Compound & Case & Method & Result \\
\hline
the reactant complex of the gas-phase insertion Ni(tmeda)Cl2 + SiCl2 → Ni(SiCl3)(tmeda)Cl & triplet; tmeda: tetramethylethylenediamine & ωB97X-D3(BJ) & Ni–Cl separation for the bond that undergoes scission in the reaction 2.25 Å; Ni-Cl MBO (bond broken on reaction) 0.73; r_Ni–Si (bond formed during the reaction) 2.29 Å; MBO(Ni–Si) for the bond formed during the reaction 0.82; r_Si–Cl (bond formed during the reaction) 3.55 Å; MBO(Si–Cl) for the bond formed during the reaction 0.02 \\
gas-phase proton-transfer reaction NiCl₂ + HBr → NiBrCl + HCl & - & ωB97X-D3(BJ) & reacting Ni-Cl bond length in reactant 1 2.07 Å; BO_Mayer(Ni–Cl) of the reacting bond in reactant 1 1.15; net charge on the Ni atom in reactant 1 by Hirshfeld partitioning 0.41 e; length of the hydrogen–bromine bond that reacts in the second reactant 1.42 Å; Mayer bond order (MBO) of the reactive H–Br bond in the second reactant 0.99 \\